Task: estimate the r²SCAN on HSE06 geometries result for the S-vacancy pair (S_C–V_Si) in 4H-carborundum (space group P6₃mc) (4H polytype, charge -1, spin 1/2, on the hexagonal site of C and the quasi-cubic site of Si, about C1 symmetry, nucleus: C with 4 Si at 1.87 to 1.91 Å, 2.91 Å from the atom with the most spin) (remark: in a test radical the isotropic part was over 25% off the all-electron value).
Answer: isotropic ¹³C hyperfine coupling a 20.4 MHz and axial ¹³C hyperfine coupling b (A∥ = a + 2b) 5.11 MHz

Q: What does r²SCAN with half a core hole give for an O atom (neighbours Ga at 1.88 Å (which has 4 O), In at 2.27 Å (5 O), In at 2.28 Å (6 O), In at 2.30 Å (6 O)) in amorphous In-Ga-O with In:Ga = 2:1 (defect-free, melt-quenched sample 5, broadened by 1 eV, energy scale aligned to the experimental peak of ZnO) (remark: not checked against measurements; a learned potential made the glass)?
A: The peak cross-section of the O K-edge absorption (1st of 2 peaks) is 1.10 Mb and the peak cross-section of the O K-edge absorption (2nd of 2 peaks) is 1.25 Mb.

Task: estimate the B3LYP-D4/C-PCM result for the second transition state in the aqueous cleavage of the Sn-O bond of Sn(CH3)(OH)2-OSn(OH)2CH3 (a cluster model of a tin-oxo resist) by HO2⁻ (keeping its O-O bond) (3 further explicit waters, etchant at 1 mol/L, a path on which the metal first binds the new group; at this point: Sn-O breaks).
Answer: Sn-O distance (bond to the leaving group) 2.880 Å and magnitude of the imaginary frequency 54 cm-1

Q: What does PBEsol give for Au in an interstitial position in GaAs (gallium monoarsenide) (q = +1) (remark: rough, as an atom is too loosely held to be harmonic)?
A: The stretching force constant between Au and As (the 3 nearest As) is 5.1 eV/Å² and the stretching force constant between Au and Ga (the 3 nearest Ga) is 4.5 eV/Å².

Task: estimate the r²SCAN result for the Pt-H pair (Pt_Si–Hᵢ) in Si (elemental silicon) (global-minimum configuration found for each charge state).
Answer: relaxation volume (charge +1, Fermi level at the valence band top) 1.3 Å³, relaxation volume (charge +1, Fermi level at the conduction band bottom) -1.5 Å³, slope of the formation energy with tensile biaxial strain in the (001) plane (charge +1, Fermi level at the valence band top, minimum over orientations) -82 meV/%, slope of the formation energy with tensile biaxial strain in the (001) plane (charge +1, Fermi level at the valence band top, maximum over orientations) 26 meV/%, slope of the formation energy with tensile strain under uniaxial stress along [110] (charge +1, Fermi level at the valence band top, minimum over orientations) -105 meV/% and slope of the formation energy with tensile strain under uniaxial stress along [110] (charge +1, Fermi level at the valence band top, maximum over orientations) 28 meV/%

Task: estimate the HSE06 result for a dangling bond on Si bonded to two C and one O, near the interface between SiO₂ and the underlying 3C-SiC(001) (0.7 Å into the 3C-SiC from interface 1) (remark: one site in one model; one charge is only metastable; this method failed its lab check).
Answer: transition level above valence band of 3C-SiC (0/-1) 2.89 eV

Task: estimate the ωB97M-V//ωB97X-D3(BJ) result for the gas-phase dissociative ionization e⁻ + Nb(O)Et3 → NbEt3⁺ + O + 2 e⁻ (remark: not checked against measurements).
Answer: thermochemical threshold energy at 0 K 13.19 eV

Task: estimate the HSE06 + one-dimensional multiphonon theory result for a Sn-on-La substitution in A-type lanthanum sesquioxide (net magnetization 0 μB (q = +1), 1 μB (q = 0), metastable geometry for q = +1) (remark: one charge is never the lowest (negative U); other routes probably dominate; such values missed their lab check badly, and real capture can be far faster).
Answer: direct multiphonon capture cross-section at 300 K (electron capture at charge +1) 4.5e-18 cm², direct multiphonon capture cross-section at 150 K (electron capture at charge +1) 1.6e-18 cm², direct multiphonon capture cross-section at 450 K (electron capture at charge +1) 9.3e-18 cm², direct multiphonon capture coefficient at 300 K (electron capture at charge +1) 5.1e-11 cm³/s and activation energy of the capture cross-section near 300 K (electron capture at charge +1) 0.05 eV

Task: estimate the r²SCAN+rVV10 result for the band of the antisymmetric Si-O stretch of O bonded to two Si (one mode per cell) at the reacting site before the step Si-O-H* + HfCl4 → Si-O-HfCl3* + HCl (earlier: SiCl4 binds at O-H and loses Cl as HCl, then H2O replaces the grafted group's Cl with OH, releasing HCl (three times)) on hydroxylated (101) face of α-cristobalite SiO₂ with 4.9 OH nm⁻² present as single silanols (cell area 1.6 nm²) (remark: such values missed their lab check in r2SCAN+rVV10).
Answer: harmonic wavenumber 1194 cm-1 and harmonic wavenumber with D in place of H 1194 cm-1

Q: What does r²SCAN give for substitutional Cu on Si sites at the WSi₂(110)/TiN(111) interface (tetragonal WSi₂, N-terminated TiN) (interfacial solute density of one atom per 0.71 nm², 4:9 surface cells in coincidence at 0.2°, TiN side strained by 1.2% and 0.4%) (remark: not checked against measurements; an idealized interface, with no sites tried inside the TiN)?
A: The segregation energy from a substitutional site in bulk WSi2 (negative if bound) (most stable site) is -0.06 eV.

Q: What does PBEsol + defect scattering theory give for interstitial C next to a vacancy of Ru in Ru2Si (space group Pnma) (vacancy on the 4c Ru site whose nearest neighbor is Si at 2.44 Å, in a hole beside the vacant site) (remark: not checked against measurements; only metastable, as the same atoms are lower as a pair)?
A: The residual resistivity in the dilute limit (averaged over directions) is 61.2 μΩ cm per at.%.

Q: What does LAK on r²SCAN geometries give for InAlP₂ in space group P-4m2 doped to 1.4×10²¹ cm⁻³ with Ge on the P sublattice (6.25% of sites) (ordered alloy phase, periodic dopants in the neutral charge state, undoped r2SCAN lattice vectors, spin-orbit effects omitted) (remark: not checked against measurements; its carriers are neither clearly free nor bound; the valence band edge is ill-defined)?
A: The calculated mean energy of the minority-spin impurity band in the gap (above the valence band edge) is 0.54 eV, the calculated bottom of the minority-spin impurity band in the gap (above the valence band edge) is 0.40 eV, the calculated top of the minority-spin impurity band in the gap (above the valence band edge) is 0.84 eV, the filling of the minority-spin impurity band in the gap is 0.0 %, the share on Ge of the minority-spin impurity band in the gap is 27 % and the share on Ge's neighbors of the minority-spin impurity band in the gap is 29 %.